compound & space group & system & functional & remark & result \\
\hline
ScZr2N2Te & P63/mmc & - & DFT (r2SCAN) & - & heat of formation -1.50 eV per atom \\
orthorhombic KCuZrS$_3$ & Cmcm & - & DFT (r2SCAN) & - & net spin moment 0.00 μB/atom \\
rhombohedral Ge$_2$P$_2$Se$_6$ & R-3 & - & r2SCAN+rVV10 & - & heat of formation -0.15 eV per atom \\
tetragonal Hf$_2$VSi$_2$ & P4/mbm & - & DFT (r2SCAN) & - & average formation energy E$_f$ for a vacancy set 2.69 eV \\
Ti2CrB6 & P6/mmm & - & DFT (r2SCAN) & - & volume per atom 8.3 Å3/atom \\
rhombohedral Na$_2$MgB$_4$ & R-3m & - & DFT (r2SCAN) & - & volume per atom 13.0 Å3/atom \\
monoclinic Sm$_2$MgSiO$_6$ & P2$_1$/c & - & DD-RSH-CAM & 4f levels left out & calculated electronic band gap 7.65 eV \\
hexagonal Pt$_2$BiSb & P-6m2 & (11-20) face, slab: large & RPBE & - & H adsorption energy (RPBE) -0.08 eV \\